DFT results

monoclinic La4PdIrSn8 intermetallic (Cm) by r2SCAN => density of states within about 0.4 eV of the Fermi energy 0.451 states/eV per atom